Formula; System; Theory; Remark; log10 of the net rate per site in s⁻¹ at 150 °C, ignoring competing reactions; log10 of the net rate per site in s⁻¹ at 250 °C, ignoring competing reactions; log10 of the net rate per site in s⁻¹ at 350 °C, ignoring competing reactions
Si(100)-(2×1) with one Si–NH₂ and one Si–H per dimer and all Si–NH₂ sites along the same edge of the row; "reaction [C4H9S]* + Ru(EtCp)2 → EtCp* + [C4H9S]Ru(EtCp) (Ru(EtCp)2 = bis(ethylcyclopentadienyl)ruthenium) at a full inhibitor layer of butanethiol (bound by BuSH + NH2* → C4H9S* + NH3; 3.4 per nm²), less one molecule per cell,, 1.18 nm² cell, gas at 10 Pa"; transition-state theory on rev-vdW-DF2//r2SCAN+rVV10; "not checked against measurements; a higher saddle may lie on the way; crowded by its periodic images; from a constrained structure, not a true saddle; with estimated vibrations"; -36.2; -29.9; -25.6